First-principles data

Task: estimate the hybrid DFT (HSE06) result for Sn3SeTe2 (P-3m1, No. 164) (same cell size and shape as Pb3SeTe2).
Answer: calculated band gap Eg 0.33 eV

Q: What does r2SCAN+rVV10 give for C22H18Cl2N2Pd (P-1)?
A: The calculated band gap Eg is 2.71 eV.